Computed values

[TM] Ir2Si(010) slab (Pnma, No. 62), d_slab = 8.0 Å (remark: doubtful: it includes the strain energy of another functional's geometry): surface energy per unit area = 2.8 J/m^2
[r²SCAN] Hf3NbCN2 (Imm2), (010) surface, 11.3 Å film: surface energy per unit area = 1.6 J/m^2
[r²SCAN] Fe5CoNi4(110) slab (P4/mmm, No. 123), d_slab = 3.5 Å: surface energy per unit area = 2.5 J/m^2
[HSEsol] CaAuGa(001) slab (C2/m, No. 12), d_slab = 10.7 Å (remark: doubtful: it includes the strain energy of another functional's geometry): surface energy per unit area = 0.7 J/m^2
[HSE] Cd5S3SeTe(100) slab (Imm2, No. 44), d_slab = 6.4 Å: surface energy per unit area = 0.4 J/m^2
[GGA-PBEsol] Ti2TaNi2Al5(101) slab (P4/mbm, No. 127), d_slab = 3.6 Å: surface energy per unit area = 2.0 J/m^2
[r²SCAN+D4] Ag2Cu7(110) slab (Immm, No. 71), d_slab = 8.4 Å: surface energy per unit area = 1.6 J/m^2
[MS-PBEl] Ag2GaAl4 (R-3m), (11-20) surface, 7.5 Å film (remark: doubtful: it includes the strain energy of another functional's geometry): surface energy per unit area = 0.9 J/m^2
[GGA-PBEsol] NaGeSb(10-10) slab (P63mc, No. 186), d_slab = 10.4 Å: surface energy per unit area = 0.7 J/m^2
[PET-OMat-S (machine-learned potential)] In2Ga3PSb4 (R3m), (11-20) surface, 4.3 Å film: surface energy per unit area = 0.3 J/m^2
[r²SCAN+SOC] WIr2Ga(110) slab (P4/mmm, No. 123), d_slab = 8.0 Å (remark: doubtful: it includes the strain energy of another functional's geometry): surface energy per unit area = 2.6 J/m^2
[r²SCAN+D4] MgBi2O4(010) slab (C2/m, No. 12), d_slab = 5.0 Å: surface energy per unit area = 1.2 J/m^2
[MS-B86bl] Au2Ag3(010) slab (Immm, No. 71), d_slab = 4.1 Å (remark: doubtful: it includes the strain energy of another functional's geometry): surface energy per unit area = 1.0 J/m^2
[r²SCAN] YPtAu2(100) slab (I4/mmm, No. 139), d_slab = 6.1 Å: surface energy per unit area = 1.5 J/m^2
[r²SCAN] KScSeTe(11-20) slab (R3m, No. 160), d_slab = 4.1 Å: surface energy per unit area = 0.3 J/m^2
[HSE] ZrMo2B4 (Immm), (010) surface, 8.2 Å film (remark: doubtful: it includes the strain energy of another functional's geometry): surface energy per unit area = 3.7 J/m^2